Computed values

We ran PET-OMAD-S (machine-learned potential) on a neutral Ge vacancy (site 1 of 7) in SnGe13 (space group Imm2) (28-atom cell, Ge-rich) and found that its formation energy is 1.5 eV.
When SrAl2Te4 (space group Cccm) is calculated with hybrid DFT (HSE06), the calculated widest gap near the Fermi level is 2.271 eV and the calculated gap between filled and empty levels is 2.271 eV.
We ran DFT (PBEsol) on Ti2In5 (space group P4/mbm) and found that its density of states within about 0.4 eV of the Fermi level is 0.661 states/eV per atom.
When Mo2RuCu (space group P4mm, tetragonal) is calculated with HSE03, the density of states within about 0.4 eV of the Fermi level is 0.733 states/eV per atom.
When Ga2B3N3As2 (space group Cm, monoclinic) is calculated with r2SCAN+SOC, the density of states within about 0.4 eV of the Fermi level is 0.143 states/eV per atom.
When a neutral Se vacancy (site 1 of 3) in La8P3Se5 (space group R-3m) (32-atom cell, from the pure elements) is calculated with DFT (LDA) (remark: doubtful: it includes the strain energy of another functional's geometry), the formation energy is 4.9 eV.
When Pt substituting for Pd in Heusler TiPd2Sn (space group Fm-3m) (1 in 16) is calculated with DFT (r2SCAN), the density of states within about 0.4 eV of the Fermi level is 0.587 states/eV per atom.
When ScGeSe3 (space group Cmc21) is calculated with vdW-DF-C09, the formation energy is -1.0 eV/atom.
When the (101) ScNiAlN surface (space group P4/nmm, tetragonal) (slab thickness = 9.4 Å) is calculated with hybrid DFT (HSE06), the density of states within about 0.2 eV of the Fermi level is 0.323 states/eV per atom.
We ran SevenNet-l3i5 (machine-learned potential) on Rh5CuAl4 (space group P4/mmm, tetragonal) and found that its lowest optical phonon at the zone centre (negative if imaginary) is 62.09 cm⁻¹.
When Hf3Ti2Sb3 (space group P63/mcm, hexagonal) is calculated with HISS, the density of states within about 0.4 eV of the Fermi level is 0.567 states/eV per atom.
When a W-for-Ti substitution (WTi) in TiIrSi (space group Pnma, orthorhombic) (1 in every 8 substituted) is calculated with hybrid DFT (HSE06) (remark: doubtful: the cells may differ in a second way, such as a distortion that only some of them made, so their differences needn't come from the stated change), the substitution energy is 1.5 eV.
When MgCdHgZnS4 (space group I-4, tetragonal) is calculated with DFT (PBEsol), the bulk modulus is 64 GPa.
When a neutral Ba vacancy (site 2 of 3) in Ba5LaO6 (space group C2/m) (36-atom cell) is calculated with hybrid DFT (HSE06), the density of states within about 0.4 eV of the Fermi level is 0.114 states/eV per atom.
When Y3Zr3TaN8 (space group R-3m) is calculated with hybrid DFT (HSE06), the density of states within about 0.4 eV of the Fermi level is 0.161 states/eV per atom.
When the (001) NaSO4 surface (space group P-1, triclinic) (slab thickness = 11.5 Å) is calculated with hybrid DFT (HSE06), the mean distance to the nearest neighbour is 1.594 Å, the distance between the film's outermost nuclei is 10.30 Å and the shortest distance between two atoms is 1.437 Å.